[PBE] orthorhombic Au1 Cu1 Sn2 (space group #51): average DOS within approximately ±0.2 eV of the Fermi level = 0.364 states/eV per atom
[PBE+D3] cubic As1 In1 Zn1 (space group #216), on the lattice of LiZnAs: average DOS within approximately ±0.2 eV of the Fermi level = 0.266 states/eV per atom, average vF = 11.15 10⁵ m/s
[vdW-DF] orthorhombic Mo1 Se4 V1 (space group #65): average DOS within approximately ±0.2 eV of the Fermi level = 0.900 states/eV per atom, spin polarisation in the vicinity of the Fermi level = 9.98 %, maximum site-projected spin moment = 0.850 Bohr magnetons
[PBE] Al2GaNAs2 (space group Immm), at 2 GPa: average DOS within approximately ±0.2 eV of the Fermi level = 0.224 states/eV per atom